Simulation summary

According to r²SCAN+rVV10, Mo(C₆H₆)₂ adsorbed on an amorphous SiO₂ surface carrying 4.1 F per nm² (coverage 0.69 per nm², intact) (remark: one small patch, and a learned potential made the glass; the surface is metastable, as it has a lower form) has a net Bader charge of the adsorbate of 0.06 e and an adsorbate-induced shift of the vacuum level of -0.14 eV.
At the rev-vdW-DF2 level, cyclo[C(CH(CH)(CH₂))CCHC(CH₃)(O)CCH]* on Ru(101̄5) shows a net Bader charge of the adsorbate of -1.75 e, an adsorbate-induced work function change, one adsorbate per 1.69 nm² of -0.43 eV and a maximum harmonic vibrational wavenumber of the adsorbate of 3016 1/cm.
According to r²SCAN+rVV10, EtNH2 adsorbed on bare C54-TiSi2(001) (coverage 0.64 per nm², intact) (remark: the thin slab distorts; the surface is metastable, as it has a lower form) has a net Bader charge of the adsorbate of 0.03 e and an adsorption-induced work function change of -0.58 eV.
At the r²SCAN+rVV10 level, atomic fluorine adsorbate on unpassivated GaSb(110) (coverage 0.63 per nm²) (remark: a self-trapped state could be lower; the gap nearly closes, so it's sensitive to the cell and method) shows a net Bader charge of the adsorbate of -0.76 e, an adsorbate-induced shift of the vacuum level of 0.39 eV and an absolute Hirshfeld spin moment of the adsorbate of 0.01 μ_B.
According to rev-vdW-DF2, IrH(CO) on the (111) surface of iridium has a net Bader charge of the adsorbate of -0.08 e, an adsorbate-induced work function change, one adsorbate per 1.03 nm² of -0.14 eV and a maximum harmonic vibrational wavenumber of the adsorbate of 1972 1/cm.
According to r²SCAN+rVV10, MoCl5 adsorbed on Si(100)-(2×1), with one OH and one H on each dimer, and every OH on the same side of the row (coverage 0.85 per nm², intact) (remark: the gap nearly closes, so it's sensitive to the cell and method) has a net Bader charge of the adsorbate of -0.34 e, an adsorbate-induced shift of the vacuum level of 1.06 eV and an absolute Hirshfeld spin moment of the adsorbate of 1.22 μ_B.
According to rev-vdW-DF2, the Mo(110) surface with adsorbed Mo(cyclo[CCHCHCHCHCH])(C₆H₆) has a net Bader charge of the adsorbate of -1.97 e, an adsorbate-induced work function change, one adsorbate per 1.75 nm² of -0.79 eV and a maximum harmonic vibrational wavenumber of the adsorbate of 3064 1/cm.
At the rev-vdW-DF2 level, surface-bound CH₃CHCHC on silicon-terminated NbSi₂(101̄2) shows a net Bader charge of the adsorbate of -2.10 e, an adsorbate-induced work function change, one adsorbate per 1.53 nm² of -0.33 eV and a maximum harmonic vibrational wavenumber of the adsorbate of 3007 1/cm.